First-principles data

Q: What does DFT (r2SCAN) give for a neutral vacancy on the barium sublattice in barium strontium titanium oxide (Ba2SrTi3O9) [Pmm2] (30-atom cell, from the pure elements) (remark: doubtful: it includes the strain energy of another functional's geometry)?
A: The formation energy is 9.8 eV.

Task: estimate the DFT-PBE result for a neutral vacancy on the oxygen sublattice (next to 3 Sn) in magnesium tin oxide (Mg2Sn3O8) [P6_3mc] (26-atom cell, from the pure elements).
Answer: formation energy 3.8 eV

Task: estimate the PET-OMat-S (machine-learned potential) result for a neutral vacancy on the aluminum sublattice in In2AlAs2Sb [Imm2] (30-atom cell, from the pure elements).
Answer: formation energy 2.5 eV

Task: estimate the PBEsol+D3(BJ) result for a neutral cadmium antisite on the sodium site (site 1 of 2) in sodium lithium cadmium bromide (Na3Li3CdBr8) [C2/m] (30-atom cell, from the pure elements).
Answer: formation energy 3.8 eV

Task: estimate the DFT-PBE result for a neutral scandium antisite on the indium site (site 2 of 2) in scandium indium nitride (Sc4In3N7) [C2/m] (28-atom cell, from the pure elements).
Answer: formation energy -4.5 eV

Task: estimate the r2SCAN+D4 result for a neutral Al interstitial in Al5Sb4Bi [I-4m2] (50-atom cell, from the pure elements) (remark: doubtful: it includes the strain energy of another functional's geometry).
Answer: formation energy 2.3 eV

Q: What does DFT (r2SCAN) give for a neutral In vacancy in In2Ga3Sb5 [C2] (30-atom cell, from the pure elements)?
A: The formation energy is 2.7 eV.

Task: estimate the DFT (LDA) result for a neutral tellurium antisite on the germanium site in Ge2As2Te5 [P-3m1] (36-atom cell, from the pure elements) (remark: doubtful: it includes the strain energy of another functional's geometry).
Answer: formation energy 0.7 eV

Q: What does DFT-PBEsol give for a neutral sulfur antisite on the nitrogen site in Na4MnN2S [P4/mmm] (32-atom cell, from the pure elements)?
A: The formation energy is -0.9 eV.

Q: What does PET-OMat-S+D3(BJ) (machine-learned potential) give for a neutral vacancy on the tungsten sublattice in 2H-tungsten(IV) selenide (24-atom cell, Se-rich)?
A: The formation energy is 2.7 eV.

Task: estimate the DFT (r2SCAN) result for a neutral lithium antisite on the indium site (next to 4 Ag, 3 In and 7 Li) in Li-Ag-In compound Li2AgIn2 [R3m] (35-atom cell, from the pure elements).
Answer: formation energy -0.2 eV

Task: estimate the DFT (r2SCAN) result for a neutral vacancy on the germanium sublattice (site 3 of 3) in Ge3Si [P-6m2] (32-atom cell, Ge-rich).
Answer: formation energy 2.5 eV

Task: estimate the DFT-PBE result for a neutral carbon interstitial in tantalum niobium carbide (TaNbC) [P2/m] (24-atom cell, from the pure elements).
Answer: formation energy -0.8 eV

Q: What does PBE+D3 give for a neutral vacancy on the arsenic sublattice (site 2 of 4) in GaAl2BAs4 [Pm] (32-atom cell, from the pure elements) (remark: doubtful: it includes the strain energy of another functional's geometry)?
A: The formation energy is 3.3 eV.

Task: estimate the PBE+D3(BJ) result for a neutral zinc antisite on the tin site (site 2 of 3) in tin zinc oxide (Sn3ZnO4) [P-1] (32-atom cell, from the pure elements).
Answer: formation energy 0.8 eV

Task: estimate the SCAN result for neutral hydrogen at an interstitial site in Mg-Ga compound MgGa3 [P6_3/mmc] (24-atom cell, Mg-rich) (remark: doubtful: it includes the strain energy of another functional's geometry).
Answer: formation energy 0.7 eV

Q: What does PET-OMat-S (machine-learned potential) give for a neutral Al vacancy in Sc2AlN3 [P-3m1] (48-atom cell, from the pure elements)?
A: The formation energy is 7.7 eV.

Q: What does DFT-PBEsol give for a neutral vacancy on the molybdenum sublattice in MoGeSi [I4mm] (27-atom cell, from the pure elements)?
A: The formation energy is 3.2 eV.

Q: What does DFT (r2SCAN) give for a neutral vacancy on the tellurium sublattice in Sn3SeTe2 [P-3m1] (24-atom cell, from the pure elements)?
A: The formation energy is 1.9 eV.

Q: What does MACE-MPA-0 (machine-learned potential) give for a neutral selenium interstitial in zirconium titanium selenide (ZrTiSe4) [P2/m] (24-atom cell, from the pure elements) (remark: doubtful: it includes the strain energy of another functional's geometry)?
A: The formation energy is 2.2 eV.

Q: What does DFT (r2SCAN) give for a neutral vacancy on the manganese sublattice (10-fold site) in Mn-Sn-Bi compound Mn6SnBi [P-6m2] (24-atom cell, from the pure elements) (remark: doubtful: it includes the strain energy of another functional's geometry)?
A: The formation energy is -0.6 eV.

Q: What does PET-OMat-S (machine-learned potential) give for a neutral zirconium antisite on the hafnium site in Hf-Zr compound HfZr3 [P-6m2] (36-atom cell, Zr-rich)?
A: The formation energy is 0.0 eV.

Task: estimate the SevenNet-0 (machine-learned potential) result for a neutral Ge-on-Sn antisite in SnGeO4 [P21/c] (24-atom cell, from the pure elements).
Answer: formation energy 0.9 eV

Q: What does PBE+D3(BJ) give for a neutral tin antisite on the selenium site (next to 3 Sn) in SnGeSe4 [P-3m1] (24-atom cell, from the pure elements)?
A: The formation energy is 0.1 eV.